{"compound": "SrHgO₂", "space_group": "R3̄m, rhombohedral", "method": "DFT-r2SCAN", "calculated band gap [eV]": 2.85}
{"compound": "CrRb₃F₆", "space_group": "Fm3̄m, cubic", "method": "DFT-PBEsol", "calculated band gap [eV]": 2.42}
{"compound": "ScSnTe", "space_group": "P4/nmm", "system": "(100) surface, 10.1 Å film", "method": "DFT (LDA)", "calculated band gap [eV]": 0.00}
{"compound": "ZnPtIrZr", "space_group": "I4̄m2, tetragonal", "method": "DFT (LDA)", "calculated band gap [eV]": 0.00}